rev-vdW-DF2 predicts that MoH(NH3)Cp2 adsorbed on Mo/N-terminated β-Mo2N(001) has a shortest bond from adsorbate Mo to surface N of 2.03 Å, a shortest bond from adsorbate Mo to surface Mo of 2.59 Å, a shortest bond from adsorbate C to surface Mo of 2.18 Å, a shortest bond from adsorbate H to surface Mo of 1.87 Å, a C-H bond length within the adsorbate of 1.16 Å and a longest C-C bond length within the adsorbate of 1.52 Å.
r²SCAN+rVV10 predicts that MoCl₅ adsorbed on a-Si₂N₂O (1.7 NH₂ nm⁻², 3.4 OH nm⁻², 3.4 NH nm⁻²) (undissociated, 0.85 molecules/nm²) (remark: one small patch, and a learned potential made the glass; the surface is metastable, as it has a lower form; a bond of the surface opens) has a shortest bond from adsorbate Mo to surface N of 1.91 Å, a shortest hydrogen bond (N-H···Cl, from the surface's H to the acceptor) of 2.00 Å and a largest change in Mo-Cl bond length on adsorption of 0.284 Å.